Computed values

HSE06+D3(BJ) gives orthorhombic copper germanate (+0.5% biaxial strain in the (001) plane) (remark: not the ground state) a largest atomic spin magnetic moment of 0.777 μ_B, a strain-induced change in total energy of 0.343 meV per atom and a mean in-plane stress (negative in compression) of 0.918 GPa.